Computed values

Calculations on trigonal Zn2AuPd2Sc in P-3m1, No. 164 with r2SCAN yield a nearest-neighbour Pd–Zn distance of 2.68 angstrom, a nearest-neighbour Au–Zn distance of 2.74 angstrom and a nearest-neighbour Sc–Pd distance of 2.74 angstrom.
With r2SCAN, we obtain for Sr2Pd6Ge in Fm-3m a nearest-neighbour Pd–Ge distance of 2.43 angstrom and a nearest-neighbour Sr–Pd distance of 3.13 angstrom.
Calculations on orthorhombic Zn2Ca4Ba in Cmmm, No. 65 with r2SCAN yield a NN Zn–Zn separation of 2.43 angstrom, a nearest-neighbour Ca–Zn distance of 3.19 angstrom and a nearest-neighbour Ba–Zn distance of 3.93 angstrom.
With r2SCAN, we obtain for tetragonal ZnAg4 in I4/m, No. 87 a NN Ag–Ag separation of 2.84 angstrom and a nearest-neighbour Ag–Zn distance of 2.84 angstrom.
Calculations on monoclinic CoK2Br4 in P21/m, No. 11 with r2SCAN+U+rVV10 yield a nearest-neighbour Co–Br distance of 2.41 angstrom and a nearest-neighbour K–Br distance of 3.24 angstrom.
With r2SCAN+rVV10, we obtain for monoclinic CsAtBr4 in C2/c, No. 15 a nearest-neighbour At–Br distance of 2.74 angstrom and a nearest-neighbour Cs–Br distance of 3.65 angstrom.
With r2SCAN+rVV10, we obtain for monoclinic HgLiRbBr4 in P21/m, No. 11 a nearest-neighbour Li–Br distance of 2.47 angstrom, a nearest-neighbour Hg–Br distance of 2.54 angstrom and a nearest-neighbour Rb–Br distance of 3.41 angstrom.
With r2SCAN+rVV10, we obtain for triclinic C16H24Br2O8 in P-1, No. 2 a nearest-neighbour H–O distance of 0.98 angstrom, a nearest-neighbour C–H distance of 1.09 angstrom, a nearest-neighbour C–O distance of 1.22 angstrom, a NN C–C separation of 1.39 angstrom and a nearest-neighbour C–Br distance of 1.89 angstrom.
Calculations on monoclinic GaY3OS in P21/m, No. 11 with r2SCAN yield a nearest-neighbour Y–O distance of 2.21 angstrom, a nearest-neighbour Y–S distance of 2.78 angstrom and a nearest-neighbour Y–Ga distance of 2.89 angstrom.
With r2SCAN+rVV10, we obtain for tetragonal TiHgK2S4 in I-4, No. 82 a nearest-neighbour Ti–S distance of 2.27 angstrom, a nearest-neighbour Hg–S distance of 2.55 angstrom and a nearest-neighbour K–S distance of 3.04 angstrom.
Calculations on monoclinic Rb3Cs2AtO6 in C2/m, No. 12 with r2SCAN yield a nearest-neighbour At–O distance of 2.02 angstrom, a nearest-neighbour Rb–O distance of 2.80 angstrom and a nearest-neighbour Cs–O distance of 2.92 angstrom.
Calculations on monoclinic FeTl2CsF6 in P21/c, No. 14 with r2SCAN+U yield a nearest-neighbour Fe–F distance of 1.95 angstrom, a nearest-neighbour Tl–F distance of 2.65 angstrom and a nearest-neighbour Cs–F distance of 2.91 angstrom.
Calculations on orthorhombic PdAsO4 in Pnc2, No. 30 with r2SCAN yield a nearest-neighbour As–O distance of 1.83 angstrom and a nearest-neighbour Pd–O distance of 1.97 angstrom.
With r2SCAN+U, we obtain for tetragonal NiBiLiF6 in P42nm, No. 102 a nearest-neighbour Ni–F distance of 2.01 angstrom, a nearest-neighbour Li–F distance of 2.04 angstrom and a nearest-neighbour Bi–F distance of 2.25 angstrom.
Calculations on orthorhombic Ag6MgY5 in Immm, No. 71 with r2SCAN yield a nearest-neighbour Mg–Ag distance of 3.02 angstrom and a nearest-neighbour Y–Ag distance of 3.07 angstrom.
Calculations on CrIr2Zn in P4/mmm with r2SCAN yield a nearest-neighbour Cr–Ir distance of 2.62 angstrom and a nearest-neighbour Ir–Zn distance of 2.67 angstrom.
With r2SCAN, we obtain for Hg2B12H12 in P21/c a nearest-neighbour B–H distance of 1.19 angstrom and a nearest-neighbour Hg–H distance of 1.89 angstrom.
Calculations on tetragonal Re3Tb2Si5 in P4/mnc, No. 128 with r2SCAN yield a nearest-neighbour Re–Si distance of 2.46 angstrom and a nearest-neighbour Tb–Si distance of 2.85 angstrom.
With r2SCAN, we obtain for cubic AlRuNiHf in F-43m, No. 216 a nearest-neighbour Hf–Ni distance of 2.67 angstrom, a nearest-neighbour Hf–Ru distance of 2.67 angstrom and a nearest-neighbour Ni–Al distance of 2.67 angstrom.
With r2SCAN, we obtain for orthorhombic Au2La5C2 in Pbam, No. 55 a NN C–C separation of 1.39 angstrom, a nearest-neighbour La–C distance of 2.40 angstrom and a nearest-neighbour La–Au distance of 3.09 angstrom.
Calculations on orthorhombic CuZr3 in Imm2, No. 44 with r2SCAN yield a nearest-neighbour Zr–Cu distance of 2.74 angstrom.
Calculations on TiMoBi in Cmcm with r2SCAN+rVV10 yield a nearest-neighbour Ti–Mo distance of 2.73 angstrom and a nearest-neighbour Ti–Bi distance of 2.99 angstrom.
Calculations on hexagonal AlPdCe in P-62m, No. 189 with r2SCAN yield a nearest-neighbour Pd–Al distance of 2.67 angstrom and a nearest-neighbour Ce–Pd distance of 3.02 angstrom.
Calculations on TaNbInC in P-6m2 with r2SCAN yield a nearest-neighbour Ta–C distance of 2.18 angstrom, a nearest-neighbour Nb–C distance of 2.20 angstrom, a nearest-neighbour Ta–In distance of 3.02 angstrom and a nearest-neighbour Nb–In distance of 3.04 angstrom.